clean TiN(100) surface, inhibitor layer of hexafluoroacetylacetone (enol) (bound by Hhfac → C5HO2F6* + ½ H2), A = 1.78 nm² per cell by r²SCAN+rVV10 (remark: this method missed its lab check on layers' densities and losses; its electronic state is in doubt; the full layer is bonded otherwise than a lone molecule) -> incremental reaction energy per molecule from 2.8 to 3.4 molecules per nm² -0.37 eV
amorphous In-Zn-O with In:Zn = 1:3, O atom (bonded to 4 Zn; 3.67 Å from the defect) at interstitial H (charge -1; as a hydroxyl; nearest metals Zn at 2.4 Å, In at 2.5 Å, Zn at 2.6 Å, In at 2.6 Å and Zn at 2.8 Å) by HSE06 on r²SCAN geometries (remark: such values missed their lab check; a learned potential made the glass; metals trap two of the electrons, and in HSE06 such forms are almost never as stable as charge +1; includes a lasting rearrangement of the glass) -> ¹⁷O quadrupole coupling constant (C_Q) -2.74 MHz
loss of one H atom from adsorbed CH₃C(C)CCH₂ to the Ru(0001) surface, leaving CH₃C(C)CCH* and H* by optB88-vdW//rev-vdW-DF2 (remark: not checked against measurements) -> reaction energy with each species adsorbed separately -0.21 eV
orthorhombic (Pca2_1) Hf₀.₅Zr₀.₅O₂(001) ferroelectric capacitor with Al(111) electrodes at zero bias, 8 cation layers thick, ordered alloy, fcc Al strained to match the film, abrupt interfaces, single domain, polarization relative to cubic fluorite by PBEsol with a finer k-mesh on r²SCAN+rVV10 geometries (remark: the same calculation in HSE06 missed its lab check; the electrode is strained by up to 6.9%) -> φ_Bn at the interface where P points from the electrode into the film 1.28 eV, electron barrier height for polarization directed toward the interface 1.28 eV, Φ_p (P pointing away from the interface) 2.74 eV, p-type SBH (polarization into the interface) 2.73 eV
zinc-blende SiGe, Co in an interstitial position (Coᵢ), alloy with ordered site occupancies, energetically preferred defect structure taken separately for each charge by HSE06 (remark: the spin is unsure; not checked against measurements) -> ε(+1/0) − E_VBM at ΔV/V = -1.5% (hydrostatic) 1.021 eV, ε(+1/0) − E_VBM at ΔV/V = +1.5% (hydrostatic) 1.027 eV, ε(+1/0) − E_VBM under [110] uniaxial stress at -1% strain 0.947 eV, ε(+1/0) − E_VBM under [110] uniaxial stress at +1% strain 0.976 eV
HCOOH + F → HCOO + HF reaction with all species adsorbed on Mo(321) by r²SCAN+rVV10//rev-vdW-DF2 (remark: not checked against measurements) -> reaction energy with each species adsorbed separately 0.88 eV
cubic Y2O3 [Ia-3], Ge on Y's site, charge -1, on the Y site with 6 O at 2.28 Å, atom: Ge with 3 O at 2.01 to 2.06 Å, part of the defect by r²SCAN ΔSCF (remark: such values missed their lab check) -> Ge 2p core-level shift with respect to Ge_Y in the +1 charge state -1.78 eV, initial-state Ge 2p binding-energy shift with respect to the Ge_Y defect with charge +1 -1.66 eV, final-state component of the Ge 2p CLS (vs. Ge_Y with q = +1) -0.12 eV
titanium monosilicide (TiSi) [#62] by r²SCAN + defect scattering theory (remark: not checked against measurements; this defect holds the excess only above a site fraction of about 2e-07 at 400 °C; only the initial slope, as a whole at.% may add far less) -> off-stoichiometry residual resistivity coefficient per at.% Si excess, for Si atoms occupying Ti sites at low defect concentration 76.6 uOhm cm
gaseous isopropoxodimethylaluminium dimer ([AlMe2(OiPr)]2), O atom (bonded to C and 2 Al; one of 2 alike), isolated molecule by RPBE ΔSCF on r²SCAN+rVV10 geometries (remark: its lab check passed, but lacked some of these elements) -> vacuum-referenced O 1s core-level binding energy calibrated against one experimental peak 537.62 eV, E_B(O 1s) − E_B(O 1s of O bonded to 2 H in gas-phase H₂O) -2.28 eV
Si3Ge (P-4m2) with In on 1.56% of the Ge sites (1.9×10²⁰ cm⁻³), ordered alloy, periodic array of neutral dopants, at the undoped r2SCAN lattice, no spin-orbit coupling by r²SCAN (remark: not checked against measurements) -> energy of the conduction valley at 0.33 of the way from Γ to Z relative to the band edge (undoped host) 0.189 eV, change on doping in the energy of the conduction valley at 0.33 of the way from Γ to Z relative to the band edge -0.002 eV
F-terminated m-HfO₂(-111) (18.3 F nm⁻²), O atom (bonded to H and C, and to Hf of the surface; donating an H bond to F) of intact adsorbed MeOH, at a coverage of 0.76/nm² by r²SCAN ΔSCF on r²SCAN+rVV10 geometries (remark: its lab check passed, but had no case like this; the surface is metastable, as it has a lower form; a bond of the surface opens) -> O 1s binding energy (referenced to the vacuum level of the adsorbate-free surface, calibrated to one measured line) 540.07 eV, E_B(O 1s) − E_B(substrate O 1s) 2.23 eV, ΔBE_initial(O 1s) vs. substrate peak 0.74 eV, final-state (screening) contribution to the O 1s binding energy shift from the substrate line 1.49 eV
O-site N dopant in a-InGaZnO₄, O site originally coordinated by two Ga (1.85, 1.86 Å) and one Zn (2.11 Å), Fermi level at the CBM, referenced to ½N₂ and ½O₂ by DD-PBE0 (remark: a learned potential made the glass; not checked against measurements, and a related check on crystals missed; a single hole may be bound too weakly; one site in one model) -> E_f (q = 0) 4.53 eV
atomic F adsorbed on bare WC(0001), ending in W, surface coverage 1.14 /nm² by RPBE -> shortest bond from adsorbate F to surface W 2.25 angstrom
initially bare Si(100), with buckled dimers (p(2×2)), after adsorbing 6.8 HCl per nm², 1.18 nm² cell by r²SCAN+rVV10 (remark: a rebuilt layer, which a real surface needn't reach; from a provisional projection) -> mean H-Si ICOHP for added H bonded to 1 Si -6.12 eV, mean H-Si bond order (ICOBI) for added H bonded to 1 Si 0.93
amorphous Ga2O3, O atom (neighbours Ga at 1.84 Å (which has 4 O), Ga at 1.95 Å (5 O), Ga at 1.99 Å (6 O)), defect-free, quenched sample 1, 1 eV broadening, energy scale calibrated to ZnO's measured peak by r²SCAN with half a core hole (remark: such values missed their lab check; a learned potential made the glass) -> E_onset (O K-edge, σ = 0.25 Mb) 532.96 eV, E_centroid (O K-edge XAS, 528–548 eV) 539.36 eV, oxygen K-edge absorption peak energy (1st of 2 peaks) 534.5 eV, energy of the 2nd of 2 maxima in the oxygen K-edge X-ray absorption spectrum 539.5 eV
SnS-type GeSe monolayer, +2% in-plane biaxial strain, relaxed starting from a polar phase by r²SCAN (remark: not checked against measurements) -> in-plane lattice constant along armchair 4.848 angstrom, in-plane lattice constant along zigzag 3.828 angstrom, vertical distance between the topmost and bottommost atoms 2.60 angstrom, polar displacement of the metal atoms along the armchair direction 0.708 angstrom, 2D electric polarization in the plane of the sheet 500 pC/m, metal-ion effective charge averaged over its polar off-centering 4.1 e